Simulation summary

1. Al4S4TeSe (space group Imm2): r2SCAN wavenumber of the lowest-lying optical phonon at the Brillouin zone centre (negative if imaginary) 59.81 cm^-1, relative permittivity ε_r (electronic contribution, averaged over directions) 4.671, long-wavelength refractive index n_∞ averaged over polarisation directions 2.161
2. Sc2In2AlN5 (space group R-3m), at 1.5 GPa: PBEsol wavenumber of the lowest-lying optical phonon at the Brillouin zone centre (negative if imaginary) 95.68 cm^-1, average lattice thermal conductivity at 300 K 8.905 W/mK, phonon thermal conductivity perpendicular to the c-axis at 300 K 10.03 W/mK, lattice thermal conductivity κ_L along c at 300 K 6.655 W/mK, directionally averaged lattice thermal conductivity at 300 K without isotope scattering 8.913 W/mK
3. Pb5SnS4Se2 (space group P-3m1): SOGGA wavenumber of the lowest-lying optical phonon at the Brillouin zone centre (negative if imaginary) 30.71 cm^-1
4. tetragonal Cl4 N1 Re1 (space group I4, tetragonal), P = 2 GPa: LDA wavenumber of the lowest-lying optical phonon at the Brillouin zone centre (negative if imaginary) 137.3 cm^-1
5. monoclinic Ag1 Au1 S2 (space group C2/m, monoclinic), under uniaxial strain of -1% in the [100] direction: rVV10 wavenumber of the lowest-lying optical phonon at the Brillouin zone centre (negative if imaginary) 47.63 cm^-1
6. zinc-blende CdSe (space group F-43m), +3% uniaxial strain along [110]: PBE0 wavenumber of the lowest-lying optical phonon at the Brillouin zone centre (negative if imaginary) 157.7 cm^-1
7. Y2ScInN4 (space group P4/mmm), -0.5% biaxial strain in the (001) plane: PBEsol wavenumber of the lowest-lying optical phonon at the Brillouin zone centre (negative if imaginary) -184.5 cm^-1
8. orthorhombic Ge1 N4 Pb1 Si1 (space group Imma, orthorhombic): r2SCAN wavenumber of the lowest-lying optical phonon at the Brillouin zone centre (negative if imaginary) 38.64 cm^-1, directionally averaged lattice thermal conductivity at 300 K without isotope scattering 6.082 W/mK